Calculated properties

Q: What does PET-OMat-S (machine-learned potential) give for the (11-20) facet of wurtzite AlP (space group P63mc, No. 186) (17.4 Å thick film)?
A: The surface energy is 0.80 J/m².

Q: What does PBE give for a thin film exposing the (100) face of B1 C1 Ti2 (approximately 9 Å thick, indexed in the ordered unit cell, with Mn on the outermost Ti sites)?
A: The work function is 4.33 eV.

Task: estimate the PBE result for a neutral boron vacancy (site 1 of 2) in B8 Nb3 Zr1 (space group P6/mmm, No. 191) (pure-element reservoirs, 24-atom supercell).
Answer: formation energy 0.95 eV

Task: estimate the PBE result for the (010) facet of Cu1 In1 S1 Se1 (space group Cc, No. 9) (8.0 Å thick film).
Answer: ionization energy 4.97 eV